Calculated properties

rhombohedral HgIn4P4S [R3m], Ga_In (site 2 of 4), 1 of 16 replaced; HSE06 hybrid DFT; computed widest gap near the Fermi level: 1.206 eV; computed gap between filled and empty levels: 1.206 eV
Cs2CeI6 [Fm-3m]; HSEsol; computed band gap: 1.86 eV
MgAgBi [F-43m], (110) surface, 11.7 Å film; HSEsol; work function: 4.20 eV
γ-Ti3O5 [C2/c], Bi substituting for Ti (site 1 of 2), 1 in 12; DFT (PBEsol); density of states within about 0.4 eV of the Fermi level: 0.529 states/eV per atom
trigonal Ge2Si5C [P3m1]; AM05; density of states within about 0.4 eV of the Fermi level: 0.098 states/eV per atom
SrPdP [P63/mmc], (11-20) surface, 6.1 Å film; HSE06 hybrid DFT; density of states within about 0.2 eV of the Fermi level: 0.427 states/eV per atom
IrRh7 [Fm-3m], Ni substituting for Ir, 1 in 4; DFT (PBEsol); density of states within about 0.4 eV of the Fermi level: 1.307 states/eV per atom
tetragonal La5Ga4Al [P4/mmm], (101) face, t_film = 10.9 Å; r²SCAN+SOC; density of states within about 0.2 eV of the Fermi level: 0.748 states/eV per atom
orthorhombic CaZrO3 [Cmcm], (010) face, t_film = 5.2 Å; DFT (PBEsol); surface energy: 1.68 J/m2
TaPtZn2 [P4mm], (110) surface, 4.0 Å film; HSE06 hybrid DFT; work function: 4.40 eV
tetragonal Pt2Pd9Ag [P4/mmm], neutral V_Pt, relative to the pure elements, supercell of 24 atoms; SevenNet-l3i5 (machine-learned potential); defect formation energy: 1.04 eV
tetragonal NiIn6 [P4/mmm], Pb_In (site 3 of 3), 1 of 24 replaced; r2SCAN meta-GGA; mean distance from the doped site to its 2 nearest neighbours: 2.779 Å